* RaAl2O(BO3)2 (space group R32, rhombohedral): DFT-HSE06 calculated E_g 6.06 eV
* Au3Ga2Te4 (space group C2/c, monoclinic): DFT-HSE06 calculated E_g 0.00 eV
* Ba2SrGeO (space group P4/mmm, tetragonal): DFT-HSE06 calculated E_g 0.00 eV
* K3Na2NpO6 (space group C2/m, monoclinic): DFT-r2SCAN calculated E_g 1.56 eV
* chromic anhydride (CrO3) (space group Ama2, orthorhombic): GW (G₀W₀@r2SCAN) calculated E_g 3.99 eV [lab value: band gap = 2.0 eV]
* Cu5PdS4 (space group Pmmn, orthorhombic): DFT-HSE06 calculated E_g 0.00 eV
* Ba2HfS4 (space group I4/mmm): GW (G₀W₀@r2SCAN) calculated E_g 2.09 eV
* CdSb2F12 (space group P-1, triclinic): DFT-HSE06 calculated E_g 6.53 eV
* Ruddlesden–Popper Ho2Ti2O5S2: DFT-HSE06 (remark: 4f levels left out) calculated E_g 1.84 eV
* AgSe (space group Cmcm, orthorhombic): DFT-HSE06 calculated E_g 0.00 eV
* Sc2CoZnC (space group P4/mmm, tetragonal): DFT-r2SCAN calculated E_g 0.00 eV
* Tl3BiI4Br2 (space group C2): DFT-HSE06 calculated E_g 2.66 eV
* LaRh3BAs (space group Cmcm, orthorhombic): DFT-HSE06 calculated E_g 0.00 eV
* Li7NpSe6 (space group R3, rhombohedral): DFT-HSE06 calculated E_g 1.35 eV
* Ra2H3Cl (space group P-3m1): DFT-HSE06 calculated E_g 3.34 eV
* CrBrF6 (space group P21, monoclinic): r2SCAN+rVV10 calculated E_g 2.86 eV